Computed values

Q: What does PBEsol give for a sheet of CdI2 (-0.8% biaxial strain in its plane)?
A: The ionization potential is 6.2 eV.

Q: What does PET-OMat-S (machine-learned potential) give for Sc$_{2}$InGa$_{3}$N$_{6}$ (Pm, #6)?
A: The shear modulus (Hill average) is 79.72 GPa, the Young's modulus (Hill average) is 209.6 GPa, the Poisson's ratio (Hill average) is 0.315, the longitudinal speed of sound in a polycrystal is 6.841 km/s, the transverse speed of sound in a polycrystal is 3.559 km/s and the elastic Debye temperature is 534.0 K.

Task: estimate the PBE result for TiWN$_{2}$ (R$\bar{3}$m, #166) (external pressure of 3 GPa).
Answer: lattice constant a 2.997 Å, lattice constant c 15.11 Å, density 11.01 g/cm³, mean distance to the nearest neighbour 2.124 Å, shortest distance from Ti to its first shell of neighbours 2.107 Å and longest distance from Ti to its first shell of neighbours 2.107 Å

Task: estimate the r²SCAN+rVV10 result for SnPt$_{2}$S$_{6}$ (P$\bar{3}$m1, #164).
Answer: lowest optical phonon at the zone centre (negative if imaginary) 24.44 cm⁻¹